DFT results

At the DFT (r2SCAN) level, a neutral Ti-on-Ru antisite defect (TiRu) in tetragonal Ba₂TiRuO₆ (space group #123) (40-atom supercell, elemental reference states) shows a defect formation energy of -7.02 eV.
According to SCAN+rVV10, a neutral Al-on-Sc antisite defect (AlSc) (site 2 of 2) in monoclinic YSc₃Al₂N₆ (space group #12) (36-atom supercell, elemental reference states) (remark: doubtful: it includes the strain energy of another functional's geometry) has a defect formation energy of 2.12 eV.